gas-phase dissociative electron attachment e⁻ + AlMeCl2 → AlMeCl + Cl⁻ / r²SCAN-D4//ωB97X-D3(BJ) (remark: not checked against measurements) / thermochemical threshold at 0 K 1.46 eV
Zn(C2H5)(acac)/Ru(0001) adsorption system, acac: acetylacetonate / RPBE//rev-vdW-DF2 (remark: the same calculation in rev-vdW-DF2 missed its lab check) / adsorption energy E_ads (negative = bound) 0.05 eV / formation energy taking Zn(s), CH4(g), H2O(g) and H2(g) as the reference states 7.84 eV
monoclinic hafnium oxide (P21/c, no. 14), interstitial B (B_i), overall spin moment 0 μB when the defect charge is +1, 1 μB when it is 0 / HSE (remark: one charge is never the lowest (negative U); such values missed their lab check) / ΔE_rel at q = +1, initial geometry q = 0 1.41 eV / Huang–Rhys factor for lattice relaxation after the charge-state change 0 → +1, evaluated in charge state +1 34 / effective phonon frequency ħΩ for charge state +1 in the +1/0 configuration coordinate diagram 37 meV / effective phonon frequency ħΩ for charge state 0 in the +1/0 configuration coordinate diagram 35 meV
isolated slab with 6 metal-atom layers built from bulk ferroelectric Pca21 Hf0.5Zr0.5O2 in the (001) orientation, polar axis along c, alternating Hf/Zr layers, uptake of 2 NH3 per 26 Å² on each face, face polarity labels taken from the as-cut slab / r²SCAN+rVV10 (remark: not checked against measurements; the film left that phase as it relaxed, and what it became depends on the search) / average bond distance in metal layer 1 counting from the positively polarised surface 2.141 angstrom / average bond distance in metal layer 2 counting from the positively polarised surface 2.118 angstrom / average bond distance in metal layer 3 counting from the positively polarised surface 2.120 angstrom / average bond distance in metal layer 4 counting from the positively polarised surface 2.119 angstrom / average bond distance in metal layer 5 counting from the positively polarised surface 2.119 angstrom / average bond distance in metal layer 6 counting from the positively polarised surface 2.137 angstrom
CoSi2 (Fm-3m), free-standing 0.75 nm thick (110) film, 4 atomic layers, with 5 H atoms/nm² adsorbed in an ordered layer on the top face / PBEsol on rescaled r²SCAN geometries (remark: not checked against measurements) / adsorption energy per H atom relative to ½ H2 (negative = bound, no ZPE) -0.44 eV
stack of α-In2Se3 (fourfold side up), α-In2Se3 (fourfold side down) and α-In2Se3 (fourfold side down) (bottom to top) in AcBbA BcCaB CaAbC stacking, stacking written from the bottom layer up, anion sites capitalized / r²SCAN+rVV10 (remark: not checked against measurements) / a (constrained to the monolayer lattice constant aML) 4.028 angstrom / magnitude of the electrostatic potential step across a lone α-In2Se3 layer on this lattice 1.364 V
YPt2B (P6222), r2SCAN structure / r²SCAN / ρλ along the a axis at constant λ 81.4 ×10⁻¹⁶ Ω m² / ρ₀λ product along c (constant mean free path approximation) 44.5 ×10⁻¹⁶ Ω m² / ρλ product (constant mean free path, from the direction-averaged conductivity) 63.8 ×10⁻¹⁶ Ω m²
molybdenum disilicide, (3 2 -1) surface plane, C11b structure, unreconstructed, vicinal to (110), lowest-energy edge termination in PBEsol at midway chemical potentials, whose least coordinated atom is Si with 5 neighbours, stoichiometric / RPBE on rescaled PBEsol geometries (remark: not checked against measurements) / electron work function 4.18 eV